Calculated properties

compound & symmetry & system & functional & remark & result \\
\hline
gaseous triethoxyborane (B(OEt)3) & - & O atom (bonded to B and C; one of 3 alike), isolated molecule & PBEsol ΔSCF on r2SCAN+rVV10 geometries & - & O 1s BE (vs. E_vac, one-point calibration to experiment) 538.04 eV; O 1s XPS peak shift in binding energy, referenced to O with 2 bonded H neighbours in H₂O vapour -1.86 eV \\
La,Y-codoped polar orthorhombic (Pca2_1) HfO₂ with La on 6.25% and Y on 6.25% of the cation sites and compensating vacancies on 3.12% of the O sites & - & stress-free, one quasi-random Hf28La2Y2O62 cell & HSE06 on r2SCAN+rVV10 geometries & not checked against measurements & theoretical band gap E_g (counting any defect levels) 5.42 eV \\
hydroxyl-terminated wurtzite ZnO(0001) with bridging OH at a surface density of 5.6 nm⁻² & - & Mo atom (in ClMoO2; bonded to 2 O and Cl, and to 2 O of the surface) of the adsorbed product of the step O-H* + MoO2Cl2 → O-MoO2Cl* + HCl, coverage 0.92 per nm² & PBEsol ΔSCF on r2SCAN+rVV10 geometries & its lab check passed, but had no case like this; the slab has an unscreened polarization field; the slab's own field lowers the top's lines by roughly 0.2 eV against the substrate's; its calibration, in a metal, may not carry over; the product may have lower forms; less sure, as electrons probably drifted into a level that the hole pulls down; functionals disagree widely; less sure for a transition metal in a compound & Mo 3d5/2 XPS binding energy referred to the vacuum level of the surface before adsorption and calibrated to a single measured peak 234.84 eV \\
gaseous GeMe(OMe)2⁻ & - & singlet, anion of: dimethoxo(methyl)germanium & ωB97X-D3(BJ) & - & Hirshfeld charge on Ge 0.04 e; total Hirshfeld charge of the methyl group -0.26 e; stockholder (Hirshfeld) charge per MeO ligand -0.39 e \\
the gas-phase dissociative ionization e⁻ + Nb(SH)3 → Nb(SH)2⁺ + SH + 2 e⁻ & - & - & ωB97M-V//ωB97X-D3(BJ) & not checked against measurements; the neutral has a lower form & thermochemical threshold at 0 K 10.86 eV \\
the gas-phase dissociation GaMe2(Me-amd) → GaMe(Me-amd) + CH3 & - & Me-amd: N,N'-dimethylacetamidinato & r2SCAN-D4//ωB97X-D3(BJ) & not checked against measurements & D_0 3.04 eV \\
Be-doped tetragonal (P42/nmc) Hf₀.₅Zr₀.₅O₂ with Be on 9.38% of cation sites and compensating vacancies on 4.69% of O sites & - & stress-free, one quasi-random Zr15Hf14Be3O61 cell & LDA & not checked against measurements & smallest pseudocubic lattice constant 4.997 angstrom; length of the middle pseudocubic axis 5.008 angstrom; long-axis lattice parameter of the pseudocubic cell 5.103 angstrom \\
amorphous indium zinc oxide (1:1 In:Zn) with one O replaced by Cl & - & - & HSE06 & a learned potential made the glass; not checked against measurements; some sites trap no further electrons; some of its traps are shallow in r2SCAN, and may ionise in a larger cell & standard deviation among sites of the thermodynamic charge transition level (+1/-1) 0.32 eV \\
ruthenium & P6₃/mmc & diffusion of interstitial oxygen & PBEsol on rescaled r2SCAN geometries & the same calculation in r2SCAN missed its lab check on diffusivities; reaching this path from the most stable site may cost more & 3D migration energy barrier E_m without zero-point correction 1.40 eV; E_m for 3D diffusion (incl. r2SCAN ZPE) 1.36 eV \\
a-InGaZnO₄ model prepared by cooling at 270 K/ps & - & Ga atom (neighbours O at 1.82, 1.87 and 1.91 Å; H at 1.55 Å; nearest metal Ga at 3.12 Å; 1.55 Å from the defect) at an O vacancy holding one H (charge -1; as H on metal; the missing O was bonded to 1 In, 1 Ga and 2 Zn; nearest metals Ga at 1.9 Å, Zn at 2.4 Å, Zn at 2.5 Å, In at 2.9 Å and Ga at 3.4 Å) & r2SCAN & such values missed their lab check; a learned potential made the glass; it may ionize in a larger cell; metals trap two of the electrons, and in HSE06 such forms are almost never as stable as charge +1; the sign means little, as η is near 1 & ⁷¹Ga quadrupolar coupling constant C_Q -24.2 MHz; EFG asymmetry parameter η 0.97 \\
Si–O bond cleavage in SiF₃-OSi(OH)₃ (a cluster model of SiO₂) by HF together with H₃O⁺ in aqueous solution & - & 3 further explicit waters, etchant at 1 mol/L, its parts already together, associative path & LC-ωPBE-D3(BJ)/SMD//B3LYP-D4 & this method missed its lab check & Gibbs free energy of activation ΔG‡ at 25 °C for the greatest climb from the reactants or any previously reached minimum 44.4 kJ/mol; log10 of the Eyring rate constant per bond (s⁻¹) at 25 °C and 1 M preassociated etchant 5.0 \\
boron nitride & F4̄3m & vacancy on the nitrogen sublattice, charge +2, spin 1/2, about Td symmetry, nucleus: B with 4 N at 1.55 to 1.57 Å, 2.57 Å from the atom with the most spin, mean of 12 alike & HSE06 & the sign means little, as η is near 1 & nuclear quadrupole coupling constant of ¹¹B 0.36 MHz; EFG asymmetry parameter η 0.96 \\
post-reactive complex in the gas-phase reaction of NbF₅ with HCl to give NbClF₄ and HF & - & singlet & r2SCAN-D4//ωB97X-D3(BJ) & not checked against measurements & H(298 K) − ΣH(free reactants, 298 K) -1.9 kJ/mol \\
hydroxylated anatase TiO₂ (001) facet with 4.7 singly coordinated OH groups per nm² & - & C atom (in C5H16NSi, which has no bond to the surface; bonded to 3 H and N; one of 2 alike) of reacted SiMe3(NMe2) (turned into C5H16NSi (with H from the slab, with no bond to the surface)), coverage 0.78 per nm² & HSE06 ΔSCF on r2SCAN+rVV10 geometries & not checked against measurements; the real surface's full reconstruction is left out; other products may be lower & C 1s binding energy shift vs. C bound to 3 H and N in gas-phase DMATMS 1.02 eV \\
a 3-atom Pt cluster on monolayer WS2 & - & lowest form found, unreacted with the surface & r2SCAN+rVV10 & this method missed its lab check & energy per atom to break the cluster up completely into isolated adatoms on the surface 0.80 eV; adatom detachment energy (one atom, final state an isolated adatom) 1.86 eV; E_f/atom, referenced to the bulk metal 2.52 eV; per-atom atomization energy of the supported cluster, to free atoms and the bare surface 3.59 eV \\
clean TiSi₂(001) with the C54 structure & - & MoCl5 adsorbed on a full inhibitor layer of trimethoxy(propyl)silane (bound by Si(nPr)(OMe)3 → SiC5H13O2* + CH3O*; 1.3 per nm²), less one molecule per cell,, 1.57 nm² cell & transition-state theory on optB88-vdW//r2SCAN+rVV10 & not checked against measurements; the slab has a lower form; with estimated vibrations & Arrhenius activation energy of molecular desorption at 400 °C 7.49 eV; log10 k_des (k_des in s⁻¹) for desorption of the intact molecule at 250 °C -52.9; log10 k_des (k_des in s⁻¹) for desorption of the intact molecule at 400 °C -36.7; log10 k_des (k_des in s⁻¹) for desorption of the intact molecule at 550 °C -26.5 \\
AgCuO₂ & C2/m & r2SCAN structure, axes b < c < a & r2SCAN + SOC + Boltzmann transport with a constant mean free path & the same calculation in r2SCAN missed its lab check; its Fermi surface is small, so slight doping could change this greatly; it has a gap, or nearly one, in some functional, so may be no metal; the lattice has imaginary phonons at 295 K in one or more functionals; so anisotropic that a polycrystal's value can lie far from the mean & direction-averaged ordinary low-field Hall coefficient R_H at 295 K (negative for electrons) -22.1 ×10⁻¹⁰ m³/C \\
loss of CO from Ir(CO)₂(NO) to give Ir(CO)(NO) in the gas phase & - & - & ωB97M-V//ωB97X-D3(BJ) & not checked against measurements & D_0 1.62 eV \\
diamond-cubic germanium & - & oxygen-fluorine pair (Oᵢ–Fᵢ), at the measured lattice, charge +1, atom: O with 2 Ge at 1.78 to 1.83 Å, part of the defect & r2SCAN ΔSCF & such values missed their lab check; one k-point can split like atoms by about 0.3 eV & O 1s BE shift referenced to the O_i defect with charge 0 0.65 eV; initial-state O 1s binding-energy shift with respect to the O interstitial with charge 0 0.71 eV; final-state screening term in ΔE_B(O 1s) relative to O_i(q = 0) -0.06 eV \\
single Ag atom adsorbed on a suspended 2H-MoS₂ monolayer & - & - & HSE06 & the carrier is lower when delocalised; such values missed their lab check & acceptor ionization energy (0/-) 2.57 eV; charge-state transition level (0/-) under the CBM -0.35 eV; vacuum-referenced (0/-1) charge transition level -3.81 eV \\
amorphous Al₂O₃ surface with an OH density of 7.2 nm⁻² & - & reaction OH* + AcOH → OAc* + H2O (AcOH = acetic acid), 1.11 nm² cell, gas at 10 Pa & transition-state theory on optB88-vdW//r2SCAN+rVV10 & r2SCAN+rVV10 missed its lab check on sticking probabilities; includes a surface proton's move; one patch of a glass that a learned potential made; the slab has a lower form; with estimated vibrations & activation energy of the reaction from the adsorbed state, from the local Arrhenius slope at 250 °C 0.57 eV; log10 of the forward rate constant from the adsorbed state (s⁻¹) at 250 °C 7.9 \\
gas-phase dissociation RhCp(C4H6)⁻ → RhCp⁻ + 1,3-C4H6 & - & ligand: butadiene & ωB97M-V//ωB97X-D3(BJ) & not checked against measurements; the ion is at best metastable & E_diss at 0 K 2.34 eV \\
a single Co adatom on Si(111), with one H on each top Si atom & - & including any reaction with the surface & r2SCAN+rVV10 & this method missed its lab check; an atom lies within the surface; it reacts with the surface, and a lower structure may well be missing & −E_ads, relative to the free atom (positive for stable adsorption) 3.24 eV \\
solid Ti(C7H7)(C5H5) (C7H7 has SMILES C1=CC=C[CH-]C=C1) & - & molecular crystal, space group Pnma, 4 formula units per primitive cell, hypothetical packing copied from the Zr analogue & rev-vdW-DF2 & this method missed its lab check on differences between like compounds & ΔZPE of sublimation -3.2 kJ/mol \\